DFT results

rev-vdW-DF2 predicts that O<sub>3</sub>* on C<sub>2</sub>H<sub>5</sub>-precovered Ru(10-15), 5.9 C<sub>2</sub>H<sub>5</sub> nm⁻² (slab cell with a surface area of 1.35 nm²) (remark: includes a transfer of charge that depends on the cell, and is probably overstated; an adsorbed state may be short-lived; only a state on top of the layer, and a chemisorbed one may have been missed; it may split as it lands; the layer has a lower arrangement that the search missed; the search may have missed a lower arrangement of the layer) has a longest oxygen-oxygen bond length in the adsorbate of 1.33 Å.